DFT results

YLuIn2O6 (P-3m1) by LDA (remark: doubtful: it includes the strain energy of another functional's geometry) → E_form -2.9 eV per atom
CdBr3 (C2) by vdW-DF2 (remark: doubtful: it relaxed to a cell whose proportions differ from the given one's by over 8%) → E_form -0.9 eV per atom
BaMgSn2O6 (R3) by MACE-MPA-0 (machine-learned potential) → E_form -2.2 eV per atom
KCaSbBr2Cl4 (C2) by r²SCAN → E_form -1.8 eV per atom
Zn3Pt2Ga4 (C2/m) by r²SCAN → E_form -0.3 eV per atom
Hf6CoSe2 (P-62m) by LDA → E_form -0.7 eV per atom
YC (Fm-3m) by HSE06 → E_form 0.1 eV per atom
Sc2AsSb (Fd-3m) by r²SCAN → E_form -1.3 eV per atom
BaAgCuSb2 (P4/nmm) by AM05 → E_form -0.5 eV per atom
O3-sodium cobalt oxide (R-3m) by LAK (remark: doubtful: it includes the strain energy of another functional's geometry) → E_form -1.7 eV per atom
RhPdNi2Sn2 (P4mm) by RPA@r2SCAN → E_form -0.3 eV per atom
SrZnIn3 (I4mm) by HSE06 → E_form -0.4 eV per atom